DFT results

We ran RPBE on trivalent Si center back-bonded to two N atoms and one O atom near the Si(001)/Si<sub>4</sub>O<sub>5</sub>N<sub>2</sub> interface (1.9 Å into the amorphous Si4O5N2 from interface 1, total charge 0, reaction: Si-H + NH3 → Si-NH2 + H2) (remark: one path at one site in one model; an end point may not be fully relaxed; not checked against measurements) and found that its energy of the final state with respect to the neutral passivated site alone and a free NH<sub>3</sub> molecule is 0.22 eV.